formula & space group & case & experimental value & functional & remark & conduction band minimum below the vacuum level [eV] \\
\hline
BaSi$_{6}$N$_{8}$ & Imm2 & (010) facet, top layer 2 N, then N, from the bulk band edges & - & HSE06 hybrid DFT & - & 2.10 \\
Ca3TeO6 & P21/c & (001) surface, ending in O over O and CaTe, from the bulk band edges & - & HSE06 hybrid DFT & - & 1.56 \\
type-I clathrate Si & Pm-3n & (211) facet, top layer half a layer of Si, then half a layer of Si, half a layer of Si and Si, from the bulk band edges & Si (Fd-3m): electron affinity 4.05 eV (bulk) & HSE06 hybrid DFT & - & 4.02 \\
BeAg$_{2}$SiSe$_{4}$ & I-4 & (110) facet, top layer half a layer of AgBe, then Se, from the bulk band edges & - & r2SCAN meta-GGA & - & 3.87 \\
NaNd3GeS7 & P63 & (11-20) surface, ending in Nd over S, from the bulk band edges & - & HSE06 hybrid DFT & 4f levels left out & 2.18 \\
K3GaTe3 & P21/c & (011) surface, ending in Te over K and Ga, from the bulk band edges & - & HSE06 hybrid DFT & - & 2.80 \\
Sr2ZnBiN & P21/m & (10-1) surface, ending in Bi over Sr, from the bulk band edges & - & HSE06 hybrid DFT & - & 2.77 \\
farringtonite Mg$_{3}$P$_{2}$O$_{8}$ & - & (011) facet, top layer O, then Mg, O, P and O, from the bulk band edges & - & r2SCAN meta-GGA & - & 2.32 \\
W$_{3}$Ba$_{2}$O$_{10}$ & C2/m & (001) facet, top layer half a layer of O, then WO$_{2}$, from the bulk band edges & - & r2SCAN+U & - & 3.74 \\
Cs$_{3}$CoN$_{6}$O$_{12}$ & Fm-3 & (100) facet, top layer half a layer of Cs, then 2 O, from the bulk band edges & - & r2SCAN+U & - & 2.44 \\
CrY$_{6}$Ge$_{2}$S$_{14}$ & P1 & (001) facet, top layer S, then S, Y, GeS, S, Y, YS, 2 S and Cr, from the bulk band edges & - & HSE06 hybrid DFT & - & 3.59 \\
Ca2SbF & Cmce & (110) surface, ending in F over Ca, from the bulk band edges & - & r2SCAN+rVV10 & - & 1.99 \\
Al$_{2}$BaSe$_{4}$ & P4/nbm & (310) facet, top layer 0.5 Se (out of 2 Se), then half a layer of Ba, 0.5 Se (out of 2 Se), half a layer of Al, 1.5 Se (out of 2 Se), half a layer of Ba, 1.5 Se (out of 2 Se) and 2 Al, from the bulk band edges & - & HSE06 hybrid DFT & - & 1.69 \\
MoBaF$_{6}$ & P-1 & (01-1) facet, top layer F, then F, F and BaMo, from the bulk band edges & - & r2SCAN+U & - & 4.92 \\
VFeO$_{4}$ & Cmcm & (001) facet, top layer half a layer of Fe, then O, from the bulk band edges & - & r2SCAN+U & - & 5.04 \\
RuInBa$_{2}$O$_{6}$ & Fm-3m & (100) facet, top layer O, then 2 Ba, from the bulk band edges & - & HSE06 hybrid DFT & - & 1.74 \\
LiCaUF8 & I-4 & (101) surface, ending in F over F and F, from the bulk band edges & - & HSE06 hybrid DFT & - & 6.10 \\
Nb$_{6}$Ba$_{3}$Si$_{4}$O$_{26}$ & P-62m & (10-10) facet, top layer 2 O, then Ba, from the bulk band edges & - & r2SCAN meta-GGA & - & 4.75 \\
Ta$_{2}$Zn$_{3}$O$_{8}$ & C2/c & (001) facet, top layer half a layer of Zn, then 2 O, from the bulk band edges & - & r2SCAN meta-GGA & - & 2.85 \\
SnAg$_{2}$SrSe$_{3}$S & P1 & (1-11) facet, top layer SeS, then SrAg$_{2}$Sn, from the bulk band edges & - & HSE06 hybrid DFT & - & 4.52 \\
calcite-type VBO$_{3}$ & - & (10-14) facet, top layer O, then VBO, from the bulk band edges & - & r2SCAN+U & - & 4.72 \\
ordered MgTe$_{0.2}$Se$_{0.8}$ & I-4m2 & (1110) facet, top layer Mg$_{5}$TeSe$_{4}$, then Mg$_{5}$TeSe$_{4}$, from the bulk band edges & - & r2SCAN+rVV10 & - & 3.37 \\
SrCa2V2O8 & R-3 & (0001) surface, ending in Ca over 3 O, from the bulk band edges & - & r2SCAN meta-GGA & - & 1.22 \\
ordered Sn$_{0.125}$Ge$_{0.875}$Te & R3m & (01-15) facet, top layer 4 Te, then 3 Ge, from the bulk band edges & - & r2SCAN+rVV10 & - & 4.04 \\
TaFeSr$_{2}$O$_{6}$ & P2$_{1}$/c & (10-1) facet, top layer half a layer of O, then half a layer of O and O, from the bulk band edges & - & HSE06 hybrid DFT & - & 3.72 \\
Zn$_{2}$BO$_{4}$H & P2$_{1}$ & (10-1) facet, top layer OH, then Zn, from the bulk band edges & - & HSE06 hybrid DFT & - & 1.53 \\
ZnBa$_{2}$Si$_{2}$O$_{7}$ & C2/c & (001) facet, top layer O, then Ba and SiO, from the bulk band edges & - & r2SCAN meta-GGA & - & 1.49 \\
SbAsSe$_{3}$ & P2$_{1}$/m & (012) facet, top layer Se, then Se and Sb, from the bulk band edges & - & r2SCAN+rVV10 & - & 4.87 \\
β-Zn$_{2}$BaP$_{2}$ & - & (101) facet, top layer P, then Zn, from the bulk band edges & - & r2SCAN meta-GGA & - & 4.46 \\
Bi$_{2}$Sr$_{2}$O$_{7}$ & Imma & (001) facet, top layer half a layer of O, then half a layer of Sr$_{2}$Bi$_{2}$, half a layer of O and O, from the bulk band edges & - & HSE06 hybrid DFT & - & 5.50 \\
TiGe2O6 & C2/c & (110) surface, ending in O over O and Ti, from the bulk band edges & - & r2SCAN meta-GGA & - & 4.18 \\
ZnFe$_{2}$As$_{2}$O$_{10}$H$_{2}$ & P2$_{1}$/c & (001) facet, top layer O, then half a layer of Fe$_{2}$O$_{2}$ and AsO, from the bulk band edges & - & r2SCAN+U & - & 4.35 \\